First-principles data

isolated Rh adatom at a close-packed step edge of Cu(100) by r²SCAN+rVV10 (remark: the adatom is metastable, as it's lower once it enters or rearranges the surface) => minimum Cu distance at the step's foot 2.44 angstrom, AIM atomic charge at the step's foot -0.31 e, Hirshfeld spin moment, absolute value, at the step's foot 0.00 μ_B